First-principles data

According to r2SCAN, an O atom (bonded to 1 Ga and 2 Zn; 1.76 Å from the defect) at interstitial H (charge -1; as a hydroxyl; nearest metals Zn at 2.2 Å, In at 2.6 Å, Ga at 2.6 Å, In at 2.7 Å and In at 2.8 Å) in a-InGaZnO4 obtained at a quenching rate of 3 K ps⁻¹ (remark: such values missed their lab check; a learned potential made the glass; metals trap two of the electrons, and in HSE06 such forms are almost never as stable as charge +1; includes a lasting rearrangement of the glass) has a NQCC C_Q for ¹⁷O of 4.92 MHz and an EFG asymmetry parameter η of 0.28.

At the HSE06 on r2SCAN geometries level, an O atom (bonded to 2 Ga and 1 Zn; 3.00 Å from the defect) at an O vacancy (charge +2; the missing O was bonded to 2 Ga and 2 Zn; nearest metals Ga at 1.8 Å, Zn at 2.3 Å, Zn at 2.6 Å, Ga at 2.6 Å and Zn at 3.0 Å) in amorphous Ga-Zn-O with Ga:Zn = 2:1 (remark: such values missed their lab check; a learned potential made the glass; includes a lasting rearrangement of the glass) shows a NQCC C_Q for ¹⁷O of 5.54 MHz.

According to HSE06 on r2SCAN geometries, an O atom (bonded to 4 Zn; 3.70 Å from the defect) (the higher in coupling of 2 such) at interstitial H (charge -1; as a hydroxyl; nearest metals Zn at 2.3 Å, Zn at 2.4 Å, Ga at 2.5 Å, Zn at 2.5 Å and Zn at 2.6 Å) in amorphous Ga-Zn-O with Ga:Zn = 1:5 (remark: such values missed their lab check; a learned potential made the glass; it may ionize in a larger cell; metals trap two of the electrons, and in HSE06 such forms are almost never as stable as charge +1; includes a lasting rearrangement of the glass; the sign means little, as η is near 1) has a NQCC C_Q for ¹⁷O of 1.24 MHz.

At the LAK on r2SCAN geometries level, an O atom (bonded to 2 In and 2 Ga; 2.98 Å from the defect) at an O vacancy holding one H (charge +1; as H on metal; the missing O was bonded to 3 In and 1 Zn; nearest metals In at 2.1 Å, In at 2.3 Å, Zn at 2.3 Å, In at 2.4 Å and Zn at 3.2 Å) in amorphous In-Ga-Zn oxide (In:Ga:Zn = 4:2:3) (remark: such values missed their lab check; a learned potential made the glass) shows a NQCC C_Q for ¹⁷O of 2.93 MHz.

At the r2SCAN level, an O atom (bonded to 3 Ga; 2.19 Å from the defect) at interstitial H (charge -1; as H on metal; nearest metals Ga at 1.6 Å, Ga at 1.7 Å, Ga at 2.5 Å, Ga at 2.6 Å and Ga at 3.2 Å) in non-crystalline Ga2O3 (remark: such values missed their lab check; a learned potential made the glass; usually not the lowest form at this charge) shows a NQCC C_Q for ¹⁷O of 4.51 MHz and an EFG asymmetry parameter η of 0.47.

According to r2SCAN, an O atom (bonded to 3 In and 1 Ga at 2.06 to 2.22 Å) in amorphous In-Ga-O with In:Ga = 1:1 (pristine, quenched model 4) (remark: such values missed their lab check; a learned potential made the glass) has a NQCC C_Q for ¹⁷O of 1.62 MHz and an EFG asymmetry parameter η of 0.57.

According to HSE06 on r2SCAN geometries, an O atom (bonded to 3 Zn; 3.28 Å from the defect) at interstitial H (charge -1; as H on metal; nearest metals Zn at 1.7 Å, Zn at 1.7 Å, Zn at 2.8 Å, Ga at 2.8 Å and Zn at 3.1 Å) in amorphous Ga-Zn-O with Ga:Zn = 1:2 (remark: such values missed their lab check; a learned potential made the glass; usually not the lowest form at this charge) has a NQCC C_Q for ¹⁷O of 3.84 MHz.

At the r2SCAN level, an O atom (bonded to 1 In and 3 Zn at 1.91 to 2.29 Å) in a-InGaZnO (In:Ga:Zn = 5:1:6) (pristine, quenched model 2) (remark: such values missed their lab check; a learned potential made the glass) shows a NQCC C_Q for ¹⁷O of 3.53 MHz and an EFG asymmetry parameter η of 0.80.

According to r2SCAN, an O atom (bonded to 2 In, 1 Ga and 1 Zn at 1.95 to 2.43 Å) in amorphous In-Ga-Zn oxide (In:Ga:Zn = 3:1:2) (defect-free, quenched sample 2) (remark: such values missed their lab check; a learned potential made the glass) has a NQCC C_Q for ¹⁷O of 2.60 MHz and an EFG asymmetry parameter η of 0.88.

At the r2SCAN level, an O atom (bonded to 1 In and 2 Ga; 2.91 Å from the defect) at an O vacancy holding one H (charge -1; as H on metal; the missing O was bonded to 4 In; nearest metals Ga at 1.6 Å, In at 2.2 Å, In at 2.3 Å, In at 2.6 Å and In at 3.7 Å) in amorphous In-Ga-O with In:Ga = 3:1 (remark: such values missed their lab check; a learned potential made the glass; it may ionize in a larger cell; metals trap two of the electrons, and in HSE06 such forms are almost never as stable as charge +1) shows a NQCC C_Q for ¹⁷O of 4.63 MHz and an EFG asymmetry parameter η of 0.15.

At the LAK on r2SCAN geometries level, an O atom (bonded to 2 In and 1 Ga at 1.95 to 2.21 Å) in amorphous In-Ga-Zn oxide (In:Ga:Zn = 4:1:1) (defect-free, quenched sample 1) (remark: such values missed their lab check; a learned potential made the glass; the sign means little, as η is near 1) shows a NQCC C_Q for ¹⁷O of -3.26 MHz.

According to r2SCAN, an O atom (bonded to 2 In and 1 Ga; 2.30 Å from the defect) at an O vacancy (charge +2; the missing O was bonded to 2 In and 1 Ga; nearest metals In at 2.3 Å, Ga at 2.4 Å, In at 2.4 Å, In at 2.7 Å and Ga at 3.5 Å) in a-InGaZnO (In:Ga:Zn = 2:1:1) (remark: such values missed their lab check; a learned potential made the glass; includes a lasting rearrangement of the glass) has a NQCC C_Q for ¹⁷O of 4.92 MHz and an EFG asymmetry parameter η of 0.25.

At the HSE06 on r2SCAN geometries level, an O atom (bonded to 1 In, 2 Ga and 1 Zn; 3.35 Å from the defect) at interstitial H (charge +1; as a hydroxyl; nearest metals In at 2.6 Å, Ga at 2.6 Å, In at 2.7 Å, Ga at 2.7 Å and Ga at 3.0 Å) in a-InGaZnO (In:Ga:Zn = 2:2:1) (remark: such values missed their lab check; a learned potential made the glass) shows a NQCC C_Q for ¹⁷O of 4.06 MHz.

At the HSE06 on r2SCAN geometries level, an O atom (neighbours Ga at 1.85 Å (which has 4 O), Ga at 1.94 Å (4 O), Ga at 1.98 Å (4 O); 2.43 Å from the defect) at an O vacancy (charge +2; the missing O was bonded to 2 In and 1 Ga; nearest metals Ga at 2.0 Å, Ga at 2.4 Å, In at 2.4 Å, In at 3.0 Å and Ga at 3.0 Å) in a-InGaZnO (In:Ga:Zn = 1:3:2) (remark: such values missed their lab check; a learned potential made the glass; includes a lasting rearrangement of the glass) shows a NQCC C_Q for ¹⁷O of 5.19 MHz and an EFG asymmetry parameter η of 0.14.

At the r2SCAN with semicore states level, an O atom (bonded to 3 In and 1 Zn at 2.02 to 2.20 Å) in amorphous In-Zn-O with In:Zn = 1:1 (pristine, quenched model 4) (remark: such values missed their lab check; a learned potential made the glass) shows a NQCC C_Q for ¹⁷O of -1.31 MHz.

According to HSE06 on r2SCAN geometries, an O atom (bonded to 1 In and 3 Zn; 2.74 Å from the defect) at interstitial H (charge +1; as a hydroxyl; nearest metals Zn at 2.5 Å, Zn at 2.5 Å, Zn at 2.6 Å, Zn at 2.6 Å and Zn at 2.6 Å) in amorphous In-Zn-O with In:Zn = 1:3 (remark: such values missed their lab check; a learned potential made the glass; includes a lasting rearrangement of the glass) has a NQCC C_Q for ¹⁷O of -3.10 MHz.